DFT results

Within DFT-HSE06, HfS₃SeTa (P3m1) is found to have a theoretical band gap E_g of 0.00 eV.
Within r2SCAN+rVV10, h-BN (P63/mmc) (+0.5% uniaxial strain along [11-20]) is found to have a theoretical band gap E_g of 4.72 eV. Experiment gives unstrained BN (hexagonal, P63/mmc) a band gap of 6.5 eV (approximate value).
ordered In₀.₄Al₀.₆Sb (Imm2) was studied in DFT-r2SCAN, where its theoretical band gap E_g equals 1.14 eV.
Within Hartree-Fock, Hf₂S₃Se₃Zr (P3m1) (at 2 GPa) is found to have a theoretical band gap E_g of 6.55 eV.
Within PBEsol+DMFT, TiTa3 (Immm) (at 8 GPa) is found to have a theoretical band gap E_g of 0.00 eV.
Within DFT-PBEsol, YRh2GeAs (I4mm) is found to have a theoretical band gap E_g of 0.00 eV.
Within evGW0@r2SCAN, SeTe₂Zn₃ (P6₃mc) is found to have a theoretical band gap E_g of 1.91 eV.
SSiZr₃ (Cmcm) was studied in DFT-HSE06, where its theoretical band gap E_g equals 0.00 eV.
Within B3PW91, Ge₅Si (I-4m2) (+1.6% biaxial strain in the (001) plane, other dimensions held) (remark: doubtful: the k-mesh, or the interpolation on it, may be too coarse) is found to have a theoretical band gap E_g of 1.05 eV.
Within optB88-vdW, AgTlSnCl6 (P312) is found to have a theoretical band gap E_g of 1.23 eV.
Hf2Pt2GaSb (I-42d) was studied in DFT-HSE06, where its theoretical band gap E_g equals 1.32 eV.
Within Hartree-Fock+SOC, AuC₄CuRb₂ (Pmmm) (at 0.5 GPa) (remark: doubtful: the step to a band edge, which was taken from another method's bands, may not hold here) is found to have a theoretical band gap E_g of 9.22 eV.